Within r2SCAN+rVV10, the (010) surface of InGaS2 [P21/m] (7.3 Å film) is found to have a CBM depth below vacuum of 3.49 eV. Within HSE, InBi₂O₄F(010) [C2/m, no. 12] (8.5 Å thick layer) is found to have a CBM depth below vacuum of 3.46 eV. TiSiO₄(001) [P4̄2₁m, no. 113] (5.7 Å thick layer) was studied in GGA-PBEsol, where its CBM depth below vacuum equals 4.90 eV. Within SOGGA, a (11-20) film of Rb2K2BeAs2 (about 8 Å thick (on the ordered crystal's own axes)) is found to have a CBM depth below vacuum of 2.41 eV. Within N12, ZnMgSi₂O₆(001) [C2/c, no. 15] (9.9 Å thick layer) is found to have a CBM depth below vacuum of 3.67 eV. NiBa₂F₆(101̄0) [P3̄m1, no. 164] (9.9 Å thick layer) was studied in GGA-PBEsol, where its CBM depth below vacuum equals 2.15 eV. Within r2SCAN+rVV10, TlNO₂(101̄0) [P3₁21, no. 152] (11.1 Å thick layer) is found to have a CBM depth below vacuum of 3.37 eV. A two-dimensional (2D) nanosheet of GaInSTe [P3̄m1, no. 164] (1L nanosheet) was studied in OFR2 (remark: doubtful), where its CBM depth below vacuum equals 4.77 eV. AlGa₂As₃(010) [Cc, no. 9] (6.9 Å thick layer) was studied in HSE, where its CBM depth below vacuum equals 3.55 eV. A sheet of Hf3S2Se3Te [Cm] (2 layers) was studied in HSE06+D3, where its CBM depth below vacuum equals 4.78 eV. Within GGA-PBEsol, ScCsS₂(112̄0) [P6₃/mmc, no. 194] (7.7 Å thick layer) is found to have a CBM depth below vacuum of 2.15 eV. Within rVV10, a two-dimensional (2D) nanosheet of InSiTe₃ [C2/m, no. 12] (1L nanosheet) is found to have a CBM depth below vacuum of 4.60 eV. A (001) slab of powellite (MoCaO₄) (5.7 Å thick layer) was studied in WC, where its CBM depth below vacuum equals 3.69 eV. Within r²SCAN, SnCoF₆(101̄0) [R3̄, no. 148] (6.0 Å thick layer) is found to have a CBM depth below vacuum of 5.75 eV. The (110) surface of Rb4KF5 [I4/m] (12.4 Å film) was studied in SCAN+rVV10, where its CBM depth below vacuum equals 0.43 eV. The (11-20) surface of Ba2NH [P-3m1] (7.7 Å film) was studied in MS1, where its CBM depth below vacuum equals 0.90 eV.